DFT results

Compound; Symmetry; Case; Functional; Remark; Film resistivity ρ at t = 5 nm, T = 295 K [μΩ-cm]; Film resistivity ρ at t = 10 nm, T = 295 K [μΩ-cm]; Film resistivity ρ at t = 20 nm, T = 295 K [μΩ-cm]
LiIrAl2; Fm-3m; (001) top surface, current along [110], single crystal with fully diffuse surfaces; r²SCAN + a Boltzmann size-effect model; "not checked against measurements; its bulk resistivity comes from a calculation that missed its lab check"; 18.9; 14.6; 12.2
LuOs2Si2; I4/mmm; (110) top surface, current along [1-11], single crystal with fully diffuse surfaces; r²SCAN + a Boltzmann size-effect model; "not checked against measurements; its bulk resistivity comes from a calculation that missed its lab check"; 26.5; 22.4; 20.4